| Compound | Space group | Case | Theory | Result | expt. |
|---|---|---|---|---|---|
| rock-salt YN | - | +3.38% shear strain between [001] and [110] | PBEsol | calculated E_gap 0.0 eV | unstrained YN (Fm-3m): band gap 1.5 eV |
| NbSeSH | R3m | -4.5% uniaxial strain along [11-20] | r2SCAN | hole conductivity effective mass (directional harmonic mean) 0.679 m_e | - |
| Ni2Gd | Fd-3m | - | PBEsol | magnetization M 2.3 μB/atom | saturation moment per atom 2.37 μB (C15 Laves (MgCu2 type)) |
| NbPd | P4/mmm | - | AM05 | formation enthalpy -0.3 eV per atom | - |
| Ni7Cu2 | P-31m | - | r2SCAN | magnetization M 0.5 μB/atom | - |
| Ti6IrCo | I4/mmm | +4.5% shear strain between [110] and [001] | PBEsol | magnetization M 0.1 μB/atom | - |
| Cr2N | P42/mnm | - | PET-OMat-S (machine-learned potential) | formation enthalpy -0.4 eV per atom | Cr2N (P-31m): formation enthalpy -125.52 kJ/mol (single crystal, 298.15 K, adopted from combustion calorimetry and nitrogen equilibrium pressures) |
| Co3Pt | I4/mmm | - | optB86b-vdW | magnetization M 1.4 μB/atom | - |